Calculated properties

Within r²SCAN, GaAlIn2S4 (space group Cm, #8) (-0.5% biaxial strain in the (010) plane) is found to have a strain energy of 0.300 meV atom⁻¹ and an average in-plane stress (σ_xx + σ_yy)/2 (tensile > 0) of -0.405 GPa.
Al3InSb4 (space group I-42m, #121) (+2% biaxial strain in the (100) plane) was studied in PET-OMAD-S (machine-learned potential), where its strain energy equals 5.073 meV atom⁻¹ and its average in-plane stress (σ_xx + σ_yy)/2 (tensile > 0) equals 1.323 GPa.
CuBiO4 (space group Cmmm, #65) (+1% biaxial strain in the (001) plane) was studied in PET-OMat-S (machine-learned potential), where its strain energy equals 1.408 meV atom⁻¹ and its average in-plane stress (σ_xx + σ_yy)/2 (tensile > 0) equals 1.827 GPa.
Within r²SCAN, Zn3Cd2S3Se2 (space group Imm2, #44) (+3% biaxial strain in the (010) plane, other dimensions held) (remark: doubtful: two programs disagree under PBEsol) is found to have a strain energy of 18.53 meV atom⁻¹.
Al4P3Sb (space group R3m, #160) (+2.4% uniaxial strain along [0001]) was studied in PET-MAD-S 1.6 (machine-learned potential), where its strain energy equals 4.970 meV atom⁻¹ and its σ (uniaxial, tension positive) equals 3.011 GPa.
Within rSCAN, Al2GaP3 (space group P3m1, #156) (+3% uniaxial strain along [0001], other dimensions held) is found to have a strain energy of 9.915 meV atom⁻¹ and a σ (uniaxial, tension positive) of 5.180 GPa.
AgCuGa2Te3S (space group Cm) (+3% biaxial strain in the (001) plane) was studied in r2SCAN+SOC, where its strain energy equals 8.783 meV atom⁻¹ and its average in-plane stress (σ_xx + σ_yy)/2 (tensile > 0) equals 1.718 GPa.
Within r²SCAN, Cd8S6SeTe (space group R3m) (-2% uniaxial strain along [0001]) is found to have a strain energy of 2.173 meV atom⁻¹ and a σ (uniaxial, tension positive) of -1.269 GPa.